At the r2SCAN meta-GGA level, the Ce-Cd compound CeCd₂ (space group P6/mmm, No. 191) shows a mean Bader charge (Ce) of 1.14 e and a mean Bader charge (Cd) of -0.57 e.